Computed values

When Nb at the Σ5 (310)[001] symmetric tilt grain boundary in bcc Mo (one solute atom per 0.78 nm²) is calculated with GGA-PBEsol (remark: the same calculation in r2SCAN missed its lab check), the segregation energy from a substitutional site in bulk Mo (negative if bound) (most stable site) is -0.08 eV.

When Mg3Au intermetallic in P-3c1, #165 (relaxed using the r2SCAN functional) is calculated with HSE06 + Boltzmann transport with a constant relaxation time (remark: the same calculation in r2SCAN missed its lab check on Hall coefficients for a constant mean free path; a component's sign depends on the scattering that is assumed), the ordinary weak-field Hall coefficient at 295 K (negative if electron-like) (field along a) is 1.89 ×10⁻¹⁰ m³/C, the ordinary weak-field Hall coefficient at 295 K (negative if electron-like) (field along c) is 0.262 ×10⁻¹⁰ m³/C and the ordinary weak-field Hall coefficient at 295 K (negative if electron-like) (averaged over directions) is 1.35 ×10⁻¹⁰ m³/C.